First-principles data

## ScAlN2 (R-3m)
TASK results
calculated direct–fundamental bandgap difference (TASK): 1.90 eV

## Ba2PbB6O12 (R-3)
HSE06 results
calculated bandgap: 5.3 eV

## rock-salt TaC
GGA-PBE results
calculated bandgap: 0.0 eV

## orthorhombic ordered Ta0.5Nb0.5WS4 (No. 25)
r2SCAN+rVV10 results
theoretical density: 6.59 g cm⁻³
energy relative to the most stable decomposition products: 15 meV atom⁻¹
cohesive energy E_c: 5.76 eV atom⁻¹
total DOS at the Fermi energy: 0.37 per eV per atom

## monoclinic TlPb2BrCl6 (No. 11), (001) surface plane
r2SCAN+rVV10 results
ionization potential (semilocal DFT): 7.57 eV
electron affinity (semilocal DFT): 5.87 eV

## monoclinic NdThP3Se (No. 11)
GGA-PBEsol results
remark: 4f moments left out
net magnetic moment μ: 0.0 μ_B/atom

## tetragonal LaMn2Si2 (No. 139), (001) surface plane
RPBE results
activation barrier E_a for dissociating gaseous NH3 on the surface, calculated with the RPBE functional: 0.49 eV
DFT-RPBE NH3 dissociation barrier relative to the adsorbed molecule: 0.95 eV
NH3 dissociation TS energy (RPBE): 0.49 eV
RPBE molecular adsorption energy of NH3: -0.47 eV
dissociative chemisorption energy of NH3 with fragments on neighbouring sites at the RPBE level: -0.85 eV

## compound TiRe (B2) with rhenium richness equal to 0.2
GGA-PBE results
Φ_avg: 3.38 eV
avg. surface stress: 0.0501 N/m